First-principles data

We ran r²SCANh on LuAg₈Zn₁₆Al₇O₃₂ [#121] and found that its V/N is 12 Å3/atom.

We ran r²SCAN+rVV10, against HSE06's band edges on Co at an interstitial site in Bi₂GeS₄ [#166] and found that its ionisation energy of the defect's deepest level with respect to the closer band edge is 0.54 eV.

When LiNbO3-type ZnSnO3 [R3c] is calculated with hybrid DFT (HSE06), the calculated direct band gap is 3.19 eV and the calculated energy gap including spin-orbit interaction is 3.18 eV. When it is measured, the band gap is 3.4 eV.

When Ag₂Zn(CO₃)₂(0001) [#148] is calculated with DFT (r2SCAN), the γ_surf is 0.4 J m⁻².

When interstitial N in AgIn3P2Te2 [P-4m2] is calculated with r²SCAN+rVV10, the N binding energy (one added atom) is -1.82 eV, the relaxation volume Ω_rel of an interstitial nitrogen atom is 11.0 Å³ and the difference in total cell magnetic moment (with minus without one interstitial N atom) is 1 Bohr magnetons.

When Ba₂YAgO₄ [#123] is calculated with DFT (r2SCAN), the density is 5.51 g/cm³, the formation energy with respect to competing phases is 64 meV/atom and the cohesive energy per atom is 5.41 eV/atom.

When SrCu2GeSe4 [Ama2] is calculated with r²SCAN+rVV10, the B0 is 50 GPa.

When the (310) surface of Pd7Au5 [C2/m] is calculated with DFT (r2SCAN), the WF is 5.3 eV.

We ran DFT (r2SCAN) on a dilute Cu impurity in Ta₄NbC₄ [#87] and found that its dissolution energy of copper is 2.04 eV, its solution enthalpy ΔH_sol of Cu at the solid solubility limit is 2.04 eV, its lattice volume change per dissolved copper atom is 0.0 Å³ and its heat of solution at saturation minus that from the element is 0.00 eV.

We ran r²SCAN+rVV10 on AgMgGaTe3 [Cm] and found that its density is 5.16 g/cm³, its formation energy with respect to competing phases is 30 meV/atom and its cohesive energy per atom is 3.08 eV/atom.

When Y2Rh2Al [Immm] is calculated with DFT (r2SCAN), the V/N is 20 Å3/atom.

We ran DFT (r2SCAN) on Zr₆As₂O [#12] and found that its shear modulus is 67 GPa and its modulus of elasticity in tension is 174 GPa.